## alpha-Al<sub>2</sub>O<sub>3</sub>, carbon-for-aluminum substitution paired with a chlorine-for-oxygen substitution, charge state 0
DFT (r2SCAN) results
remark: such values missed their lab check, which had only other elements
ΔE<sub>B</sub>(Al 2p) w.r.t. perfect bulk (initial-state approx., 1 atom, 4.1 Å from defect center): -0.49 eV
ΔE<sub>B</sub>(Al 2p) w.r.t. perfect bulk (initial-state approx., 1 atom, 4.2 Å from defect center): -0.48 eV

## wurtzite AlN (space group P6<sub>3</sub>mc), gallium-for-aluminum substitution paired with a hafnium-for-aluminum substitution, charge state +1
DFT (r2SCAN) results
remark: such values missed their lab check, which had only other elements
initial-state ΔE<sub>B</sub>(Al 2p), defective minus perfect crystal, for a single atom 3.9 Å from the defect centre (lower signed value of 2 site types there): 0.34 eV
Al 2p BE(defective) − BE(pristine), initial state only, single atom, higher-valued of 2 kinds of site at 3.9 Å from the defect centre: 0.55 eV
aluminum 2p initial-state chemical shift in binding energy, referenced to the perfect lattice and averaged over the 2 atoms in the lower-valued of 2 distinct sets lying 4.5 Å from the centre of the defect: 0.28 eV
mean Al 2p BE shift vs. defect-free bulk in the initial-state approximation (2 atoms 4.5 Å from the defect centre, higher-valued of 2 groups at this distance): 0.54 eV